DFT results

* hydroxylated α-Al$_{2}$O$_{3}$(0001) surface with 5.1 terminal and 5.1 bridging OH groups per nm², C atom (bonded to H and 2 C; one of 5 alike) of intact adsorbed aniline, surface coverage 0.73 nm⁻²: HSE06 ΔSCF on r²SCAN+rVV10 geometries (remark: at best metastable, as a reacted form is lower; a bond of the surface opens) core-level C 1s binding energy (from the vacuum level of the adsorbate-free surface, calibrated to one measured line) 291.33 eV
* bare TiN(100), C atom (in C4H12HfN2; bonded to 3 H and N; C-N 1.46 Å; one of 3 alike) of the adsorbed product of the step Hf(NMe2)3* → Hf(NMe2)2* + NMe2* (earlier: Hf(NMe2)4 dissociates at its bond to NMe2), coverage 0.86 per nm²: RPBE ΔSCF on r²SCAN+rVV10 geometries (remark: its lab check passed, but had no case like this; the program warned about the relaxation's electronic state; the product may have lower forms) core-level C 1s binding energy (from the Fermi level, calibrated to one measured line) 286.33 eV
* α-cristobalite SiO2(101) with 4.9 single silanols per nm², C atom (in CH5InN; bonded to 3 H and In) of the adsorbed product of the step O-InMe2* + NH3 → O-InMe(NH2)* + CH4 (earlier: InMe3 binds at O-H and loses Me as CH4), coverage 0.61 per nm²: PBEsol ΔSCF on r²SCAN+rVV10 geometries (remark: its lab check passed, but had no case like this; the product may have lower forms) core-level C 1s binding energy (from the vacuum level of the adsorbate-free surface, calibrated to one measured line) 290.19 eV
* (001)-oriented monoclinic ZrO$_{2}$ after surface hydroxylation (7.5 × 10¹⁴ OH/cm² in bridging sites), C atom (in C6H18HfN3; bonded to 3 H and N; one of 6 alike) of the adsorbed product of the step O-H* + Hf(NMe2)4 → O-Hf(NMe2)3* + HNMe2, surface coverage 0.93 nm⁻²: r²SCAN ΔSCF on r²SCAN+rVV10 geometries (remark: its lab check passed, but had no case like this; the product may have lower forms) core-level C 1s binding energy (from the vacuum level of the adsorbate-free surface, calibrated to one measured line) 290.32 eV
* fluorinated monoclinic HfO2(-111), with 18.3 F per nm², C atom (bonded to H, C and 2 Co) of intact adsorbed dicobalt hexacarbonyl tert-butylacetylene, coverage 0.76 per nm²: r²SCAN ΔSCF on r²SCAN+rVV10 geometries (remark: its lab check passed, but had no case like this; the surface is metastable, as it has a lower form; a bond of the surface opens; less sure, as electrons probably drifted into a level that the hole pulls down) core-level C 1s binding energy (from the vacuum level of the adsorbate-free surface, calibrated to one measured line) 290.30 eV